First-principles data

Formula	Symmetry	Case	Functional	Remark	Result
copper	Fm-3m	substitutional As on the Cu site at the (111) intrinsic stacking fault	RPBE on r²SCAN geometries	not checked against measurements	segregation energy at the site closest to the fault plane (negative = bound) -0.097 eV
zinc telluride	F-43m	substitutional N on the Te site at the (111) intrinsic stacking fault, charge state -1	HSE06 on r²SCAN geometries	not checked against measurements	dopant segregation energy at the site closest to the fault plane, taken from the side of the polar fault with the lower dopant energy, negative values meaning segregation is favored 0.053 eV; minimum segregation energy over sites near the planar fault, for the side of the polar fault on which the defect has the lower energy, negative if bound to the fault 0.031 eV
single C-for-Ta substitution 0.8 Å under the terminating Si plane of TaSi$_2$(10-12)	-	C moves off-site on relaxation	RPBE on rescaled rev-vdW-DF2 geometries	the same calculation in rev-vdW-DF2 missed its lab check on pure metals; metastable, as a structure with a displaced host atom lies over 1 eV lower; reference state: a host atom moved far off its site; reference state: metastable, as the impurity lies lower away from the site	E$_{seg}$ (vs. equivalent site 4.2 Å deep, negative when this site is preferred) -1.37 eV
I in place of one Nb atom 1.2 Å below the Si-terminated NbSi2(10-12) surface	-	I relaxes off the site	RPBE on rescaled rev-vdW-DF2 geometries	the same calculation in rev-vdW-DF2 missed its lab check on pure metals; a host atom moved far off its site; reference state: a host atom moved far off its site	E$_{seg}$ (vs. equivalent site 4.1 Å deep, negative when this site is preferred) -4.91 eV
InN	P63mc	interstitial H at the I1 stacking fault on (0001), charge +1	PBEsol on r²SCAN geometries	not checked against measurements	minimum segregation energy over sites in the planar fault, for the side of the polar fault on which the defect has the lower energy, negative if bound to the fault -0.014 eV
tantalum	Im-3m	substitutional Bi solute on the Ta site at a coherent (112) twin boundary, with an in-plane translation away from the ideal structure	RPBE on r²SCAN geometries	not checked against measurements; the reference site may not be converged	segregation energy at the site closest to the fault plane (negative = bound) -0.071 eV
gallium phosphide	F-43m	interstitial sodium at a (110) antiphase domain boundary, after a lateral shift from the ideal structure, charge state +1	PBEsol on rescaled r²SCAN geometries (VASP)	not checked against measurements	ΔE$_{seg}$, most favourable site in the fault, negative values favouring segregation -0.010 eV; minimum segregation energy among sites near the fault, negative if attractive -0.098 eV
silicon	Fd-3m	Pt_i at the (111) ESF, charge state 0	HSE06 on r²SCAN geometries (VASP)	not checked against measurements	minimum segregation energy over sites in or beside the fault (negative for attraction) -0.188 eV
aluminum nitride	P6$_3$mc	bismuth on the nitrogen site at the (10-10) inversion domain boundary (IDB*), charge state 0	r2SCAN	not checked against measurements	segregation energy at the site closest to the fault plane (negative = bound) 0.186 eV; minimum segregation energy among sites near the fault, negative if attractive -0.065 eV
S in place of one Si atom 0.6 Å below the Ni-terminated δ-Ni2Si(100) surface	-	axes b < a < c, S relaxes off the site	BEEF-vdW on rescaled rev-vdW-DF2 geometries	the same calculation in rev-vdW-DF2 missed its lab check on pure metals	E$_{seg}$ (vs. equivalent site 3.5 Å deep, negative when this site is preferred) -2.17 eV
silicon carbide	P6$_3$mc	nitrogen substituting for carbon at a double Shockley-type stacking fault on (0001), (6,2) in Zhdanov notation,, 4H stacking, Zhdanov indices ordered towards the Si face, total charge +1 e	r²SCAN (VASP)	not checked against measurements; uncertain by about 0.01 eV from the potential step across the fault	segregation energy (on the site nearest the fault plane, negative if bound, from the bulk's hexagonal site, from the side of the polar fault on which the guest's energy is lower) 0.157 eV; segregation energy (on the lowest site near the fault, negative if bound, from the bulk's hexagonal site, from the side of the polar fault on which the guest's energy is lower) 0.039 eV
Ge	P63/mmc	C on Ge's site at the I3 (T2) stacking fault on (0001), charge 0	r²SCAN (VASP)	not checked against measurements	segregation energy at the site closest to the fault plane (negative = bound) 0.002 eV; minimum segregation energy among sites near the fault, negative if attractive -0.044 eV; Δγ per 1% of sites (dilute random solution estimate) 1.9 mJ/m²